We ran r²SCAN+D3(BJ) on HfTa2Te6 (C2/m) (at 2 GPa) and found that its unit-cell edge length a is 14.63 Å, its length of lattice vector b is 3.720 Å, its unit-cell edge length c is 9.296 Å, its theoretical density is 9.083 g cm⁻³, its mean distance to the closest neighbouring atom is 2.780 Å and its shortest Hf–X distance (X in the first shell) is 2.813 Å.

When Ca1 Mo2 O8 Sr1 (I-4) is calculated with DFT (r2SCAN), the mean atomic volume is 14 Å3/atom.

We ran PET-OMat-S (machine-learned potential) on Ti2TaMoGe2 (Pmc21) and found that its G_Hill is 91.20 GPa, its Hill Young's modulus E_H is 230.6 GPa, its Voigt-Reuss-Hill Poisson ratio ν_VRH is 0.265, its aggregate compressional wave velocity V_P is 5.726 km s⁻¹, its polycrystalline transverse sound velocity is 3.240 km s⁻¹ and its elastic-constant Debye temperature T_D is 421.4 K.

We ran DFT-PBEsol on ZnAuSb (P63mc) (+1.5% biaxial strain in the (0001) plane) and found that its lattice strain Δd/d_0 of the (0001) planes is -1.464 %.